Calculated properties

Within ωB97X-D3(BJ), gaseous Ti(iPr)(OMe)3 (name: isopropyltrimethoxotitanium) is found to have a centre-to-ligand Ti–C distance of 2.072 Å, a centre-to-ligand Ti–O distance of 1.790 Å, a smallest ∠(C–Ti–O) of 104 °, a widest C–Ti–O angle of 105 ° and an O–Ti–O interatomic angle of 114 °.
Within r²SCAN, an O vacancy with added 2 H near the interface of HfO2 on Si(001) (0.3 Å into the amorphous HfO2 from interface 1, the upper (001) face of Si against HfO2) (remark: one site in one model; one charge is only metastable; the passivant doesn't stay bonded at the defect; its depth differs with its charge; the same calculation in HSE06 missed its lab check) is found to have a +4/+3 trap level above the silicon valence band edge of -0.16 eV, a +4/+2 trap level above the silicon valence band edge of -0.37 eV, a +3/+2 trap level above the silicon valence band edge of -0.59 eV and a +2/+1 trap level above the silicon valence band edge of 1.81 eV.
Within RPBE//rev-vdW-DF2, an intermetallic Mo₃Al(111) slab in Pm3̄n (outer planes as cut: Al/Mo3/Al/Mo3 at depths of 0.0/0.7/1.4/2.1 Å) (remark: not checked against measurements) is found to have a work function Φ of 4.1 eV.
the gas-phase dissociation YCl2(OMe) → YCl2 + OCH3 was studied in PBE0-D3(BJ)//ωB97X-D3(BJ) (remark: not checked against measurements), where its bond dissociation energy (BDE) at 0 K equals 4.85 eV.
a free-standing (001) slab of polar orthorhombic (Pca21) HfO₂ with 6 cation layers (c as the polar axis, per 1×2 cell of area 52 Å²: 2 La replacing Hf in the innermost layers, 1 O missing, negative surface decorated with 2 H⁺ and positive surface with as many OH⁻) was studied in r²SCAN on r²SCAN+rVV10 geometries (remark: not checked against measurements; the doped film is only metastable), where its La dopant formation energy with hexagonal La₂O₃ as source and monoclinic HfO₂ as sink equals 0.156 eV per La.
Within PBE0-D3(BJ)//ωB97X-D3(BJ), the removal of one chlorine atom from an isolated ZnCl(NSi₂H₆) molecule to leave Zn(NSi₂H₆) (remark: not checked against measurements) is found to have a bond dissociation energy (BDE) at 0 K of 4.46 eV.
Within optB88-vdW//rev-vdW-DF2, the reaction CHCHCO* → CCHCO* + H* on Ru(0001) (remark: the same calculation in rev-vdW-DF2 missed its lab check) is found to have an E_TS − E_IS, with the adsorbed reactant as initial state of 0.42 eV.
ZrO2 in P42/nmc (tetragonal structure, in tension along [001], other stresses relaxed) was studied in r²SCAN (remark: past the first instability in r2SCAN), where its minimum phonon frequency over q-points commensurate with a small supercell at a tensile strain of 5% (excluding acoustic modes at Γ, imaginary given as negative) equals -1.57 THz, its minimum phonon frequency over q-points commensurate with a small supercell at a tensile strain of 7.5% (excluding acoustic modes at Γ, imaginary given as negative) equals -2.79 THz and its minimum phonon frequency over q-points commensurate with a small supercell at a tensile strain of 12.5% (excluding acoustic modes at Γ, imaginary given as negative) equals -3.83 THz.
Within r²SCAN-D4//ωB97X-D3(BJ), the gas-phase electron-impact dissociative ionization e + SiCl(OSiH₃) → Si(OSiH₃)⁺ + Cl + 2e (remark: not checked against measurements) is found to have a minimum energy thermochemically required for the reaction at 0 K of 11.06 eV.
gaseous TaO(OH)3 (name: trihydroxooxotantalum) was studied in r²SCAN-D4//ωB97X-D3(BJ) (remark: not checked against measurements), where its AIE equals 9.96 eV.
A vacancy of C next to a vacancy of Si in 4H-SiC in P63mc (4H polytype, charge -1, spin 1/2, on the quasi-cubic site of C and the quasi-cubic site of Si, about Cs symmetry, nucleus: Si with 4 C at 1.81 to 1.91 Å, 3.67 Å from the atom with the most spin, mean of 2 alike) was studied in HSE06 (remark: the isotropic part lacks core polarization), where its Fermi-contact hyperfine coupling a for silicon-29 equals 5.46 MHz and its ²⁹Si dipolar hyperfine coupling T (A∥ = a_iso + 2T) equals -0.20 MHz.
Within r²SCAN+rVV10//rev-vdW-DF2, CH₃NH₂(a) → CH₃NH(a) + H(a) on the Al-terminated (110) face of Al₃Ta (remark: the same calculation in rev-vdW-DF2 missed its lab check) is found to have an E_TS − E_IS, with the adsorbed reactant as initial state of 1.29 eV and an energy of the activated complex relative to the reactant in the gas phase of 0.10 eV.
The reaction [C2H3O2]* + Mo(PhEt)2 → [C2H3O2]Mo(PhEt)* + PhEt (Mo(PhEt)2 = bis(ethylbenzene)molybdenum) at a full inhibitor layer of acetic acid (bound by AcOH + OH* → C2H3O2* + H2O; 3.4 per nm²) on amorphous SiO2 with 4.1 OH per nm² (1.45 nm² cell, gas at 10 Pa) was studied in transition-state theory on r²SCAN+rVV10 (remark: not checked against measurements; from a constrained structure, not a true saddle; one patch of a glass that a learned potential made; the slab has a lower form; with estimated vibrations), where its Arrhenius E_a of the reaction from the adsorbed state at 250 °C equals 2.13 eV, its log10(A / s⁻¹) for the reaction from the adsorbed state at 250 °C equals 12.7, its log k (base 10, k in s⁻¹) for the surface reaction from the adsorbed state at 250 °C equals -7.8, its log10 of the reverse rate constant in s⁻¹ at 250 °C equals 4.3 and its log10 of the probability of reaction per gas-surface collision at 250 °C equals -20.6.
Within r²SCAN+rVV10, the reaction Si-H* + HfCp2Me2 → Si-Hf(C5H5)2Me* + CH4 (HfCp2Me2 = bis(cyclopentadienyl)dimethylhafnium) on Si(100)-(2×1):H with one H per dimer atom (A = 1.18 nm² per cell) is found to have a Hf-Si distance of the bond formed in the reaction, in the product geometry of 2.81 Å.
interstitial H in amorphous In-Ga oxide (In:Ga = 1:2) (charge -1, with H bonded to In at 1.81 Å, Ga at 1.89 Å, and 2.46 Å from the nearest O) was studied in r²SCAN (remark: a learned potential made the glass; this method's wavenumbers just missed their lab check), where its harmonic ν_max of H equals 1578 cm-1 and its Bader charge on H equals -0.48 e.
gaseous GaMeI2 (name: diiodo(methyl)gallium) was studied in CCSD(T)//ωB97X-D3(BJ) (remark: not checked against measurements), where its AIE equals 9.04 eV and its adiabatic electron affinity equals 1.43 eV.
Within r²SCAN + T-matrix and Boltzmann transport, Si on Sb's site in zinc-blende GaSb in F-43m (charge -1, no free-carrier scattering, 1e20 defects/cm³) (remark: this method missed its lab check on dopants that give free carriers; the defect's scattering is probably a little low) is found to have a thermal conductivity (lattice part, 200 K) of 37.9 W/(m K), a thermal conductivity (lattice part, 400 K) of 20.1 W/(m K) and a thermal conductivity (lattice part, 600 K) of 13.1 W/(m K).
Within HSE06 ΔSCF on r²SCAN+rVV10 geometries, an N atom (in C6H18HfN3; bonded to 2 C and Hf) of reacted Hf(NMe2)4 (split into C6H18HfN3 (on Hf and O) and C2H7N (with H from the slab, with no bond to the surface)) on hydroxylated (1̄11) surface of monoclinic HfO₂ with 2.3 terminal and 2.3 bridging OH groups per nm² (surface coverage 0.76 nm⁻²) (remark: not checked against measurements; other products may be lower) is found to have a shift of the nitrogen 1s binding energy from that of nitrogen bonded to 2 C and one Hf in tetrakis(dimethylamino)hafnium vapour of -0.37 eV.
The removal of one surface atom as Rh(g) on initially bare Rh(111), after adsorbing 5.4 H per nm² (0.75 nm² cell) was studied in rev-vdW-DF2//r²SCAN+rVV10 (remark: not checked against measurements; an upper bound; its electronic state is in doubt; r2SCAN+rVV10's magnetism here may be an artefact), where its lowest-energy removal cost among the sites examined, any ligands taken off the surface equals 7.38 eV.
the nucleophilic cleavage by F⁻ of the Si–N bond in the Si(NH₂)F₂-NHSiH₃ cluster model of Si3N4 in aqueous media (3 added explicit waters, c(etchant) = 1 mol/L, along the associative path) was studied in LC-ωPBE-D3(BJ)/SMD//B3LYP-D4 (remark: this method missed its lab check), where its Gibbs free energy of association of the separated reactants into the reactant complex at 25 °C equals 31.8 kJ/mol, its Gibbs energy of activation Δ‡G for TS1 measured from the isolated reactants (formation of the Si-O bond, 25 °C) equals 59.4 kJ/mol, its Gibbs free energy at 25 °C of adduct intermediate Int1 referenced to the infinitely separated reactants equals 30.7 kJ/mol, its Gibbs free energy of TS2 (2 H transfers) relative to the separated reactants at 25 °C equals 49.9 kJ/mol, its Gibbs energy ΔG of the 2nd intermediate (addition complex) relative to the infinitely separated reactants at 25 °C equals 23.3 kJ/mol and its Gibbs free energy change at 25 °C from the separated reactants to the third transition state (2 H transfers) equals 19.8 kJ/mol.
Within ωB97M-V/SMD//B3LYP-D4, the aqueous cleavage of the Si-H bond of Si(OSiH3)3-H (a cluster model of silicon's native oxide) by F⁻ with NH4⁺ (3 further explicit waters, etchant at 1 mol/L, its parts already together, associative path) (remark: this method missed its lab check) is found to have a Gibbs free energy of association of the separated reactants into the reactant complex at 25 °C of 24.3 kJ/mol, a Gibbs energy of activation Δ‡G for TS1 measured from the isolated reactants (formation of the Si-F bond, 25 °C) of 34.0 kJ/mol, a G(adduct intermediate) − G(separated reactants) at 25 °C of 28.1 kJ/mol, a Gibbs free energy of TS2 (Si–H cleavage and 2 H transfers) relative to the separated reactants at 25 °C of 77.5 kJ/mol and a G_rel of the product complex (25 °C, reference: infinitely separated reactants) of -60.5 kJ/mol.
pseudomorphic Mo on 1L-WS₂ (2 ML) was studied in r²SCAN+rVV10, where its work function Φ equals 3.78 eV, its minimum first-layer–substrate S distance equals 2.57 Å, its Bader charge per atom in the first layer equals 0.19 e, its absolute Hirshfeld spin moment per atom of the top layer equals 0.00 Bohr magnetons and its ε_d − E_F (top layer) equals 0.02 eV.
Within r²SCAN, an O atom (bonded to 2 In and 2 Zn; 3.88 Å from the defect) at interstitial H (charge -1; as a hydroxyl; nearest metals Zn at 2.4 Å, Zn at 2.5 Å, In at 2.6 Å, In at 2.6 Å and In at 2.8 Å) in amorphous indium zinc oxide with an atomic In:Zn ratio of 1:2 (remark: not checked against measurements; a learned potential made the glass; it may ionize in a larger cell; metals trap two of the electrons, and in HSE06 such forms are almost never as stable as charge +1; includes a lasting rearrangement of the glass; without the cell's charged background, about 0.2 eV higher per unit of positive charge; with the core hole its sign may differ) is found to have an initial-state O 1s core-level shift (CLS) from the mean O binding energy in the defect-free film of 0.22 eV and an initial-state O 1s core-level binding energy shift relative to the same atom in the defect-free structure of 0.20 eV.
Within PBE0-D3(BJ)/SMD//B3LYP-D4, the aqueous cleavage of the Si-O bond of Si(OH)F2-OSiH3 (a cluster model of SiO2) by water (helped by acetic acid) (3 added explicit waters, c(etchant) = 1 mol/L, along the associative path) (remark: this method missed its lab check) is found to have a relative Gibbs energy of intermediate 3 (adduct, 25 °C, separated reactants = 0) of 40.8 kJ/mol and a G_rel of the product complex (25 °C, reference: infinitely separated reactants) of 15.6 kJ/mol.
gaseous ReOCl3 (name: trichlorooxorhenium) was studied in ωB97M-V//ωB97X-D3(BJ), where its Re 5d character of the added electron's orbital in the geometry-optimised anion equals 74 %, its Cl 3p character of the added electron's orbital in the geometry-optimised anion equals 22 % and its RMS radius of the excess-electron orbital in the relaxed anion equals 1.6 Å.
Mo-site Zr at an edge dislocation with b ∥ ⟨100⟩ in Mo (molybdenum) in Im3̄m (b = ⟨100⟩, line direction ⟨011⟩, slip plane (011), defect spacing of 8.9 Å along the line) was studied in PBEsol, where its shortest interatomic distance to Zr at the core equals 2.58 Å, its Löwdin atomic charge of Zr at the dislocation core equals 0.10 e, its core-centre distance of the minimum-energy site equals 1.2 Å and its excess Voronoi volume of its most stable site in the clean dislocation core equals 23.7 %.
The vacancy-mediated Al self-diffusion jump in intermetallic Al₃Hf in I4/mmm (migration path within the Al 4d sublattice of the D022 lattice, length 2.77 Å, fractional vector [-0.5, -0.5, 0]) was studied in LAK + a wind-force scattering model (remark: the same calculation in r2SCAN missed its lab check; the scattering model may not suit this case; its sign is often wrong in transition metals), where its electron-wind coefficient K = Z*_wind ρ for current along the jump (negative for a push along the electron flow) equals -93 μΩ-cm.
a cluster of 4 ruthenium atoms on the otherwise adsorbate-free (110) face of rutile TiO₂ (unreacted with the surface) was studied in HSE06+D3(BJ)//r²SCAN+rVV10 (remark: the same calculation in r2SCAN+rVV10 missed its lab check; depends on the slab's thickness), where its energy of the heaped or upright form less the flat-lying form equals 0.25 eV.
One H2O molecule in Sc₂O₃ in non-crystalline form (most favorable site in one cell, center to nearest glass atom 1.94 Å before insertion, shortest contact after insertion 1.34 Å for H–O, no thermal motion) was studied in r²SCAN+rVV10 (remark: a learned potential made the glass; for the intact gas, which may also react with the glass), where its net Bader charge on the molecule equals -0.06 e, its maximum intramolecular bond distance equals 1.071 Å, its largest atomic displacement u_max (glass atoms only) equals 0.47 Å and its glass strain energy equals 0.78 eV.
A C atom (in C4F5; bonded to 2 C, and to Co of the surface) of reacted hexafluorobutadiene (split into C4F5 (on Co and Si) and F (on Si)) on CoSi₂(111) without adsorbates, its outer trilayer consisting of one Co plane between two Si planes (surface coverage 0.91 nm⁻²) was studied in RPBE ΔSCF on r²SCAN+rVV10 geometries (remark: not checked against measurements; other products may be lower), where its core-level C 1s binding-energy shift (relative to C bonded to 2 C and F in gaseous C4F6, after adding the adsorbate-free surface's work function) equals -5.64 eV.
Within r²SCAN, an In atom (bonded to 4 O and 1 H; to 5 O without the defect; 2.08 Å from the defect) at an O vacancy holding one H (charge +1; as H on metal; the missing O was bonded to 3 In; nearest metals In at 2.1 Å, In at 2.2 Å, In at 2.4 Å, In at 3.1 Å and In at 3.2 Å) in non-crystalline In–Ga–Zn oxide with [In]:[Ga]:[Zn] = 4:2:3 (remark: not checked against measurements; a learned potential made the glass; without the cell's charged background, about 0.2 eV higher per unit of positive charge; with the core hole its sign may differ) is found to have an initial-state In 1s core-level shift (CLS) from the mean In binding energy in the defect-free film of 0.04 eV and an initial-state In 1s core-level binding energy shift relative to the same atom in the defect-free structure of 0.53 eV.
Interstitial B in RhAl in Pm-3m (most stable site, B next to 2 Rh and 4 Al) was studied in r²SCAN, where its lowest of the three local vibrational mode energies of B (host atoms fixed) equals 61 meV, its ħω_2 of B in the frozen host (ω_1 ≤ ω_2 ≤ ω_3) equals 61 meV and its highest vibrational mode energy ħω of B (host atoms fixed) equals 126 meV.